Simulation summary

Ga3AlP4 (P-43m), Ta on Al's site, an ordered alloy
functional: DFT-r2SCAN
r_min(Ta–P), charge state q = +1: 2.42 angstrom
magnitude of the Ta displacement from its lattice site for defect charge +1: 0.01 angstrom
r_min(Ta–P), charge state q = 0: 2.44 angstrom
magnitude of the Ta displacement from its lattice site for defect charge 0: 0.01 angstrom